formula & space group & theory & result & experiment \\
\hline
tetragonal Ti$_{2}$MnIr$_{2}$PdGa$_{2}$ & P-4m2, tetragonal & PET-OMat-S (machine-learned potential) & compression modulus 192 GPa & - \\
hexagonal SnSe (tin selenide) & P6$_{3}$/mmc, hexagonal & rev-vdW-DF2 & density 5.930 g/cm³; average nearest-neighbor distance ⟨d$_{NN}$⟩ 3.034 angstrom; lattice constant a 4.119 angstrom; c lattice constant 7.534 angstrom; minimum distance from Sn to any other atom 3.034 angstrom & SnSe (Pnma): density 6.18 g/cm³ (theoretical (fully dense) density) \\